Calculated properties

## LuInS₃ in #36
BLYP+D3(BJ) results
hole eff. mass (directional harmonic avg.): 0.572 m_e

## ZnCdSe₄ in #14
DFT-r2SCAN results
hole eff. mass (directional harmonic avg.): 0.405 m_e